[PET-OMAD-S (machine-learned potential)] Ga2AlAs3 (space group I-4m2): B0 = 65 GPa
[PBEsol] trigonal ScInN2 (space group P3m1, No. 156): B0 = 139 GPa
[PBEsol] trigonal BaAlGeH (space group P3m1, No. 156), -1% (0001) biaxial strain: B0 = 54 GPa
[PBEsol] tetragonal B2NP (space group I-42d, No. 122): B0 = 243 GPa
[PET-OMAD-S (machine-learned potential)] rock-salt YS (space group Fm-3m): B0 = 96 GPa; vs measured: bulk modulus = 96.95 GPa
[PBEsol] akimotoite (MgSiO3): B0 = 202 GPa; vs measured: bulk modulus = 210 GPa (ilmenite)
[PBEsol] tetragonal RuPd (space group P4/mmm, No. 123): B0 = 273 GPa
[PBEsol] hexagonal Rb3As (space group P63/mmc, No. 194): B0 = 12 GPa
[PBEsol] tetragonal Pt2GeSi (space group P4mm, No. 99): B0 = 183 GPa
[PBEsol] cubic CaF2 (space group Fm-3m, No. 225): B0 = 87 GPa; vs measured: bulk modulus = 84.5 GPa (fluorite, 298 K, adiabatic, from single-crystal elastic constants, pulse ultrasonic)
[PBEsol] cubic TiLi2Al (space group Fm-3m, No. 225): B0 = 62 GPa
[PET-OMat-S (machine-learned potential)] Ti2TaRu3 (space group P4/mmm): B0 = 218 GPa